According to DFT-HSE06, the (11-20) facet of Sr2FeAuO6 (R-3, #148) (11.2 Å film) (remark: not the ground state; doubtful) has a calculated energy band gap of 0.6 eV.

According to TASK, P substituting for O (3-fold site) in Bi12SnO20 (I23) (1 in 20) has a total spin magnetic moment of the cell of 0.996 Bohr magnetons and a highest spin magnetic moment among all atomic sites of 0.391 Bohr magnetons.

According to DFT-r2SCAN, the (110) surface of ZrRh5Al4 (P4/mmm) (8.4 Å film) has a mean nearest-neighbour distance of 2.577 Å, a film thickness (nucleus to nucleus) of 7.196 Å and a separation of the closest pair of atoms of 2.514 Å.

According to DFT-HSE06, the (10-11) facet of Sc2Se (P63/mmc, #194) (8.9 Å film) has a workfunction of 3.3 eV.

According to MACE-MPA-0 (machine-learned potential), tantalum at the cobalt position in Co2B (I4/mcm, #140) (1 in 16) has a substitution energy of -0.4 eV.

According to SevenNet-l3i5 (machine-learned potential), V2Cu5Ni (P-4m2, #115) has a highest Γ-point phonon frequency of the simulation cell of 282.9 1/cm.

At the DFT-r2SCAN level, phosphorus at the antimony position (next to 4 Al) in In2Al3As3Sb2 (Imm2, #44) (1 in 10) shows a calculated largest spacing between adjacent energy levels near the Fermi level of 0.826 eV and a calculated HOMO-LUMO energy gap ΔEHL of 0.826 eV.

According to DFT (LDA), the (1 0 0) facet of Ag3AsSe4 (Pmn21, #31) (4.0 Å film) has a valence band maximum below the vacuum level of 5.4 eV.

At the DFT-HSE06 level, the (1 1 0) facet of RhPdZnGa (P4mm, #99) (8.6 Å film) shows a workfunction of 4.8 eV.

According to DFT-HSE06, a (110) surface slab of ScPtAgIn (about 12 Å thick) has a workfunction of 4.1 eV.

At the DFT-PBEsol level, gallium at the tin position in Sr4SnO6 (R-3c, #167) (1 in 4) shows a total spin magnetic moment of the cell of 0.999 Bohr magnetons and a highest spin magnetic moment among all atomic sites of 0.087 Bohr magnetons.

According to DFT-HSE06, the (010) surface of CuCd2GaS4 (Cm) (5.8 Å film) has a conduction band minimum below the vacuum level of 3.7 eV.

According to r2SCAN+D3(BJ), an isolated sheet of BiSF (P3m1, #156) (1 layer) has a calculated Eg (direct) of 2.526 eV.

According to MS0, Ag2N2C2SO (Pm) (remark: doubtful: it includes the strain energy of another functional's geometry) has an enthalpy of mixing ΔH_mix from the P21/m end members AgNCO and AgNCS of 29.7 meV/atom.

According to r2SCAN+D3(BJ), tellurium at the antimony position in enargite-type Cu3SbS4 (1 in 4) has a density of electronic states g(E) within roughly 0.4 eV on either side of the Fermi level of 0.316 states/eV per atom.

According to DFT-PBEsol, the (0 1 0) facet of Ga3NAsSb (Cm, #8) (7.6 Å film) has a valence band maximum below the vacuum level of 5.0 eV.